Computed values

| Crystal | Space group | System | Theory | Volume per atom [A^3/atom] |
|---|---|---|---|---|
| Cu2Al3 | P-3m1 | +0.8% uniaxial strain along [1-100] | r²SCAN | 14.6 |
| MgZn₃Se₃Te | Amm2, #38 | - | r²SCAN | 25.0 |
| Ru₂Co₅Ni | I4/mmm, #139 | - | PET-OMat-S (machine-learned potential) | 11.6 |
| KB2AsO6 | R-3 | - | SCAN | 11.5 |